First-principles data

[one-shot HSE06 on r²SCAN+rVV10 orbitals and geometries] freestanding anatase-phase (I41/amd) TiO₂ nanosheet with (100) faces and 4 cation layers, bare surfaces (remark: not checked against measurements; one-shot gaps come out too wide in this compound; the k-mesh can miss a band edge): electron affinity χ (two-surface average) = 3.86 eV, calculated VBM–CBM gap (counting any surface states) = 4.34 eV
[ωB97M-V without VV10//ωB97X-D3(BJ)] gaseous SiMe2(OEt), name: ethoxodimethylsilicon (remark: not checked against measurements): rotationally averaged electronic polarisability in the static limit = 13.2 Å^3
[rev-vdW-DF2] the reaction MoOF3* → MoOF2* + F* on Mo(111) (remark: this method missed its lab check; no saddle was found on the path; the top lies below the separated reactants or products): ΔE_max of the proposed path vs. adsorbed reactant = -0.01 eV
[binary-encounter-Bethe (BEB) theory on Hartree-Fock orbitals with an ωB97M-V threshold] gaseous C2H3, name: vinyl radical (remark: not checked against measurements): ⟨σ_ion v⟩ for Maxwellian electrons at kT_e = 2 eV = 2.1e-16 m³/s, ⟨σ_ion v⟩ for Maxwellian electrons at kT_e = 3 eV = 1.4e-15 m³/s, ⟨σ_ion v⟩ for Maxwellian electrons at kT_e = 5 eV = 8.1e-15 m³/s, ⟨σ_ion v⟩ for Maxwellian electrons at kT_e = 10 eV = 3.8e-14 m³/s
[DFT (PBEsol)] calcium- and hafnium-codoped wurtzite AlN, with 16.7% and 16.7% of cation sites occupied, respectively, (0001) film, εxx = εyy = -3%, single SQS cell (Al₃₂Ca₈Hf₈N₄₈), single ferroelectric domain (remark: not checked against measurements): piezoelectric coefficient e33 = 1.10 C/m², piezoelectric coefficient e31 = -0.85 C/m², piezoelectric coefficient e15 = -0.59 C/m², clamped-film piezoelectric coefficient e31,f = -1.34 C/m²
[ωB97X-D3(BJ)] gaseous AsCl2(NHtBu)⁻, doublet, anion of: (tert-butylamino)dichloroarsine: Hirshfeld charge of the arsenic atom = 0.15 e, least positive chlorine partial atomic charge (Hirshfeld) = -0.52 e, most positive Cl net atomic charge by Hirshfeld partitioning = -0.38 e, Hirshfeld charge on the tert-butylamido ligand = -0.25 e, unpaired spin population on arsenic from Hirshfeld analysis = 0.75, least positive Hirshfeld spin population of any chlorine atom = 0.04
[r²SCAN+rVV10] freestanding (100)-oriented nonpolar Pbcn ZrO₂ thin film with a thickness of 6 cation layers, -1.5% biaxially strained bare slab, indexed to a 5.0 × 5.6 × 5.2 Å cell (remark: not checked against measurements; the Pbcn crystal isn't quite a minimum; the film left that phase as it relaxed, and what it became depends on the search): excess stress per surface in the direction of the 5.11 Å cell edge (positive values tensile) = 0.21 N/m, excess in-plane normal force per unit width per face perpendicular to the 5.11 Å cell edge (positive in tension) = 5.22 N/m, excess shear stress per face along the 5.11 Å cell edge (absolute value) = 0.00 N/m
[rev-vdW-DF2] adsorbed CH₃NCNCH₃ on Si-terminated CoSi₂(111): change in zero-point energy upon adsorption = 0.07 eV, net adsorbate charge (Bader partitioning of the electron density) = -1.24 e, ΔWF on adsorption, 1.12 nm² per adsorbate = -1.02 eV, maximum harmonic vibrational wavenumber of the adsorbate = 3034 1/cm
[rev-vdW-DF2 with spin-orbit coupling] 2 QL α-In₂Se₃ film (AbBcA BaCcB from bottom to top, four-coordinate sides on the outside), 4 GPa out-of-plane compression, bottom-to-top site notation, anions capitalized (remark: not checked against measurements; a layer's own planes slip at some shifts, so it may keep its form only by symmetry): vacuum-aligned VBM (upper-side vacuum as zero, at 0.42 of the Γ-to-K path) = -4.889 eV, VBM weight on layer 1 from the bottom = 51 %, VBM weight on layer 2 from the bottom = 49 %, CBM energy at the Γ point referenced to the top-surface vacuum level = -4.723 eV, share of the CBM partial charge density in layer 1 from the bottom = 49 %, share of the CBM partial charge density in layer 2 from the bottom = 51 %
[rev-vdW-DF2//r²SCAN+rVV10] clean Si(001)-2×1, calculated in a cell of four dimers, reaction Si2H6(g) → SiH3* + SiH3* (dissociative adsorption; the two halves go to facing atoms of two dimer rows) at whichever two nearby dimer atoms give the lowest path (bare Si and bare Si), 1.18 nm² cell (remark: r2SCAN+rVV10 missed its lab check on barriers; a spin crossing wasn't calculated; a state with two lone dangling bonds may have a lower, spin-polarized form): Ea from the adsorbed state = 0.46 eV, saddle-point energy relative to the separated reactants = -0.14 eV, effective energy barrier (largest climb from any state to any later state on the path) = 0.46 eV
[ωB97X-D3(BJ)] silyl-transfer reaction In(CH₃)₃ + Si₂H₆ → In(SiH₃)(CH₃)₂ + SiH₃CH₃ in the gas phase: d(In–Si) of the new bond in the first product = 2.55 Å, Mayer's bond order for the new indium-silicon bond in the first-listed product = 0.92, Hirshfeld charge of In in the first product = 0.51 e, Si-C distance (new bond, second product) = 1.87 Å, MBO of the newly formed Si–C bond in product 2 = 1.10, Hirshfeld charge of the silicon atom in the second product = 0.31 e
[r²SCAN+rVV10] SF₆ on an AlN(0001) slab with NH₂ on three out of four top Al atoms and NH₃ on the others, molecular adsorption, coverage 1.00 nm⁻² (remark: the slab has an unscreened polarization field): Bader net charge on the adsorbed molecule or its fragments = -0.02 e, vacuum level shift ΔE_vac due to adsorption = -0.03 eV
[r2SCAN meta-GGA] cubic rocksalt (B1) GaN with zinc and molybdenum substituting 12.5% and 4.17% of the cations, respectively, stress-free, Ga₄₀Zn₆Mo₂N₄₈ SQS supercell, one configuration (remark: the same calculation in r2SCAN+rVV10 missed its lab check): energy relative to the wurtzite phase = 791.9 meV per formula unit
[r2SCAN meta-GGA] wurtzite gallium mononitride, Si at the N position, M_tot = 2 μ_B at q = +1, M_tot = 1 μ_B at q = 0 (remark: one charge is never the lowest (negative U); the same atoms are lower as another defect; the carrier changes its orbital on the way; from an extrapolated curve; such barriers missed their lab check, and real ones can be far lower): classical electron capture barrier at charge +1 from the configuration coordinate diagram = 0.66 eV, classical barrier for hole capture at charge state 0 (configuration-coordinate diagram) = 0.04 eV
[ωB97M-V/SMD//B3LYP-D4 with no outer waters] aqueous conversion of [In(C3H6NO2)(H2O)4]²⁺ (octahedral, singlet, ligand bound by 1 amine N and 1 carboxyl O) to [In(C3H7NO2)(OH)(H2O)4]²⁺ (octahedral, singlet, ligand bound by 1 carboxyl O, protonated at amine N), balanced by liquid water; ligand, in any protonation state: L-alaninate (remark: not checked against measurements): ΔG° at 25 °C = 4.9 kJ mol⁻¹
[r2SCAN meta-GGA] an extra Cl atom in amorphous Ta2N, in one cell, at the highest saddle of the easiest endless path, with nearby atoms Ta 2.33, Ta 2.45, Ta 2.54, N 2.55, N 2.59, Ta 2.77, Ta 2.79 Å away (remark: a learned potential made the glass): imaginary vibrational frequency of Cl in the fixed host (lowest of three modes) = 82 cm⁻¹, ν2 of Cl (fixed host, ν1 ≤ ν2 ≤ ν3) = 312 1/cm, Cl vibrational frequency (frozen host, highest of three modes) = 390 1/cm